DFT results

1. tetragonal CoNi2Ga intermetallic [No. 123]: SCAN+rVV10 (remark: doubtful: it includes the strain energy of another functional's geometry) energy of mixing ΔE_mix (reference states: Co3Ga and Ni3Ga, both in space group Pm-3m) -26.44 meV atom⁻¹